DFT results

Within r2SCAN+rVV10, a slab model of the monoclinic HfO2 (111) surface (P21/c, free-standing, 5 cation layers) (with 1 adsorbed NH3 per face in a 49 Å² surface unit cell) (remark: not checked against measurements; sensitive to the arrangement of H) is found to have a magnitude of the vacuum-level offset between the two faces of 0.00 eV and a change in ionization potential relative to the bare film (from the bulk VBM, averaged over both surfaces) of -1.22 eV.